Computed values

formula	case	theory	calculated Eg [eV]	expt.
3R graphite (C)	pressurized to 2 GPa	r²SCAN+rVV10	0.0	C (diamond, Fd-3m) at ambient pressure: band gap 5.4 eV (298 K)